Simulation summary

compound & symmetry & system & theory & remark & result \\
\hline
gaseous SbCl2(OtBu) & - & name: (tert-butoxo)dichloroantimony & binary-encounter-Bethe (BEB) theory on Hartree-Fock orbitals with an ωB97M-V threshold & not checked against measurements & electron-impact ionization rate coefficient (Maxwellian electrons, kT = 2 eV) 4e-16 m³/s; electron-impact ionization rate coefficient (Maxwellian electrons, kT = 3 eV) 3.7e-15 m³/s; electron-impact ionization rate coefficient (Maxwellian electrons, kT = 5 eV) 2.6e-14 m³/s; electron-impact ionization rate coefficient (Maxwellian electrons, kT = 10 eV) 1.5e-13 m³/s \\
diamond(111), with one H on each top C atom, after replacing 18.3 H per nm² by F & - & reaction H(surface) + 1/2 F2(g) → F(surface) + 1/2 H2(g), cell area 0.88 nm² & RPBE//r²SCAN+rVV10 & r2SCAN+rVV10 missed its lab check on metals & mean reaction energy (from zero up to this coverage) -1.29 eV \\
hexagonal GaN & - & S–Sn defect pair (SN–SnGa), spin state with total moment 0 μB for defect charge +2 and 1 μB for defect charge +1, metastable form of the defect at charge +2 & DD-r²SCAN + one-dimensional multiphonon theory with HSE06 coupling & the pair isn't bound at some charges; from an extrapolated curve; near or past the s-wave limit, so it only shows fast capture; such values missed their lab check badly, and real capture can be far faster & direct multiphonon capture cross-section at 300 K (electron capture at charge +2) 2.6e-12 cm² \\
zinc-blende GaAs & F-43m & interstitial Fe, charge +1, spin 3/2, about C3v symmetry, nucleus: As with 4 Ga at 2.47 to 2.49 Å and 1 Fe at 2.88 Å, 2.88 Å from the atom with the most spin, mean of 3 alike & HSE & the isotropic part lacks core polarization; in a test radical the isotropic part was over 25% off the all-electron value & principal ⁷⁵As hyperfine value (smallest in size) 20.2 MHz; principal ⁷⁵As hyperfine value (middle in size) 24.1 MHz; principal ⁷⁵As hyperfine value (largest in size) 25.3 MHz \\
R3m-structured InGaZnO4 with 4.9×10²⁰ Ge atoms per cubic centimeter in place of 4% of its Ga atoms & - & Ga and Zn ordered into separate layers, periodic impurities in the neutral charge state, lattice vectors from r2SCAN before doping, SOC off & LAK on r²SCAN geometries & not checked against measurements & Fermi level above the conduction band edge (undoped host with as many electrons in jellium) 0.763 eV \\
HfZrO4 & #7 & Sb at the Hf position (SbHf), total spin moment of 1 μB in the 0 charge state and 0 μB in the -1 charge state & HSE & one charge is never the lowest (negative U); the host also self-traps holes; such values missed their lab check & emission width at 0 K (hole capture at charge -1) 0.54 eV \\
interstitial-type O defect near the boundary of non-crystalline Al2O3 on non-crystalline InGa3Zn2O8 & - & 1.9 Å into the amorphous InGa3Zn2O8 from interface 1, bonded to 2 Ga + 1 Zn at charge +1, bonded to 1 Ga + 1 In + 1 Zn at charge -2 & HSE & one site in one model; a metastable level; the glass itself may hold the carrier; the defect moves or rebonds away from this site; its depth differs with its charge; this method missed its lab check; includes rebonding & mass-weighted displacement ΔQ between the charge states (0/-1) 19.7 amu^½ Å \\
second intermediate that forms as water, with the help of NH3, splits the Si–N bond of the silicon nitride model cluster Si(NH2)F2-N(SiH3)2 in aqueous solution & - & 3 further explicit waters, etchant at 1 mol/L, associative path; at this point: adduct & B3LYP-D4/C-PCM & - & Si-N distance (bond to the leaving group) 1.759 Å; Si-O distance (new bond) 1.692 Å; angle between the new bond and the bond to the leaving group 118 degrees \\
HfO2/Ge(001) & - & added Cl atom (bonded to 1 Ge at 2.22 Å and 1 Hf at 3.03 Å with an angle of 125°; 1.2 Å into the amorphous HfO2 from the interface) at a Ge dangling bond (backed by three Ge) with added Cl (charge 0; 0.2 Å into the amorphous HfO2 from the interface) in a stack & PBEsol ΔSCF on HSE06 geometries & atoms' shifts narrowly missed their lab check; one small model of the interface; includes a wider rearrangement of the stack & core-level Cl 2p3/2 binding energy (from the valence band maximum of Ge, calibrated to one measured line) 199.03 eV \\
SiH2Cl2 adsorbed on Si-terminated C54-TiSi2(111) precovered with 3.9 (Cp) per nm² & - & 1.82 nm² cell & rev-vdW-DF2 & the layer has a lower arrangement that the search missed & net Bader charge on the adsorbate 0.00 e; work function change on adsorption -0.02 eV; highest harmonic wavenumber of the adsorbate 2224 cm-1 \\
unsupported (111) nanosheet comprising 6 cationic layers of orthorhombic Pca21-ZrO2 & - & polar along c, 1×2 in-plane supercell, 2 ion pairs adsorbed (OH⁻ on the positive side, H⁺ on the negative side), 2 substitutional lanthanum on zirconium sites and 1 oxygen vacancy per 92 Å² supercell, dopants in the cation plane nearest the positive polar surface & r²SCAN on r²SCAN+rVV10 geometries & the same calculation in r2SCAN+rVV10 missed its lab check & segregation energy from the film's middle (negative if favorable) -2.026 eV per La \\
monoclinic ZrO2 & P21/c & N on O's site, on the O site with 3 Zr neighbours at a mean 2.09 Å, net spin 0 μB at charge +3 and 1 μB at charge +2, in a metastable form at charge +3 & DD-r²SCAN & one charge is never the lowest (negative U); a lower electronic state was found; such values missed their lab check & vertical emission energy if radiative (electron capture at charge +3) 3.69 eV \\